Calculated properties

compound	space group	system	theory	formation energy E_f [eV]
YAu2GaAl	P4/nmm	neutral Al vacancy, 30-atom cell, from the pure elements	PET-OMAD-S (machine-learned potential)	2.06